First-principles data

GGA-PBEsol predicts that the GaO$_{4}$P (100) surface in #82 (7.4 Å film) has an electron affinity of 5.40 eV.
TPSS gives the (100) surface of SrSnN2 in P4/nmm (4.0 Å film) an electron affinity of 2.90 eV.
GGA-PBEsol predicts that the As$_{2}$GaIn$_{2}$Sb (100) surface in #44 (8.8 Å film) has an electron affinity of 4.04 eV.
rev-vdW-DF2 predicts that a two-dimensional (2D) nanosheet of Bi$_{2}$GeTe$_{4}$ in #166 (1 layer) has an electron affinity of 4.36 eV.
GGA-PBEsol gives the (0001) surface of 4H-Ge in P63/mmc (20.0 Å film, hydrogen-capped) an electron affinity of 4.17 eV.
HSE06@PBE gives the Mg$_{6}$S$_{3}$SeTe$_{2}$ (10$\bar{1}$0) surface in #157 (12.8 Å film) an electron affinity of 3.15 eV.
vdW-DF-cx predicts that a two-dimensional (2D) nanosheet of CdI2-type Se$_{2}$Sn (5 layers) has an electron affinity of 5.45 eV. In experiments on Se2Sn (P-3m1), the electron affinity is 5.18 eV (n-type).
HSEsol gives the cubic F$_{2}$Sr (111) surface in #225 (10.0 Å film) an electron affinity of 1.09 eV.